- RuMo3Si8 [Cmmm]: GGA-PBEsol cell parameter a 6.838 angstrom, cell parameter along the b axis 14.81 angstrom, lattice constant c 3.537 angstrom